Computed values

NaIn2VF6 (space group R-3m) by r2SCAN+U → electrons per atom (filled shells, F 2p) 5.6, band centre from the valence band top (filled shells, F 2p) -4.69 eV